DFT results

We ran HSE06 on a Zn4Sc2YMg(10-10) slab in R-3m (5.4 Å thick layer) and found that its WF is 3.3 eV.